DFT results

crystal; space group; case; experimental value; method; remark; result
half-Heusler GePtTi; -; +3% biaxial strain in the (110) plane; -; PBEsol on HSE06 bands with spin–orbit coupling; -; "isotropically averaged hole mobility (T = 300 K) 124.1 cm²/Vs; average μ_h in the strain plane at room temperature 79.78 cm²/Vs; hole mobility μ_⊥ at room temperature (perpendicular to the strain plane) 212.8 cm²/Vs"
LiNbRhTl; F4̄3m, cubic; -; -; PBEsol on HSE06 bands with spin–orbit coupling; doubtful: the result may have an error that comes from the set-up or the analysis; isotropically averaged hole mobility (T = 300 K) 318.5 cm²/Vs
AlB₃P₄; Cm, monoclinic; -0.8% biaxial strain in the (010) plane; -; PBEsol on HSE06 bands with spin–orbit coupling; doubtful; "isotropically averaged hole mobility (T = 300 K) 805.4 cm²/Vs; average μ_h in the strain plane at room temperature 388.8 cm²/Vs; hole mobility μ_⊥ at room temperature (perpendicular to the strain plane) 1639 cm²/Vs"
C₃Si₂Ti; I4̄m2, tetragonal; -; -; PBEsol on HSE06 bands with spin–orbit coupling; doubtful; "isotropically averaged hole mobility (T = 300 K) 283.7 cm²/Vs; basal-plane hole mobility at room temperature 243.9 cm²/Vs; mobility of holes in the c direction at room temperature 363.1 cm²/Vs; 300 K mobility of holes in the loading direction 363.1 cm²/Vs; mean hole mobility transverse to the applied stress at room temperature 243.9 cm²/Vs"
C₄Si₃Ti; P3m1, trigonal; +0.8% uniaxial strain along [1-100]; -; PBEsol on HSE06 bands with spin–orbit coupling; -; "isotropically averaged hole mobility (T = 300 K) 131.1 cm²/Vs; 300 K mobility of holes in the loading direction 85.11 cm²/Vs; mean hole mobility transverse to the applied stress at room temperature 154.1 cm²/Vs"
rhombohedral boron nitride; -; +1% biaxial strain in the (0001) plane; BN (cubic, F-43m): hole mobility = 500 cm²/(V s) (300 K, p-type, acceptor concentration 5e18 cm-3); PBEsol on HSE06 bands with spin–orbit coupling; -; "isotropically averaged hole mobility (T = 300 K) 136.3 cm²/Vs; average μ_h in the strain plane at room temperature 190.7 cm²/Vs; hole mobility μ_⊥ at room temperature (perpendicular to the strain plane) 27.73 cm²/Vs"